Simulation summary

| formula | case | method | remark | (+/−) thermodynamic transition level below the conduction band edge [eV] |
|---|---|---|---|---|
| one N atom replacing one O atom in a-InGaZnO$_4$ at a reduced density of 5.53 g/cm³ | at an O site originally bonded to Ga at 1.85 Å, Zn at 1.87 Å, Zn at 1.97 Å | r²SCAN | a learned potential made the glass; not checked against measurements, and a related check on crystals missed; the RPA puts such levels lower in energy; one site in one model; in a larger cell the conduction band may take its electrons | 0.26 |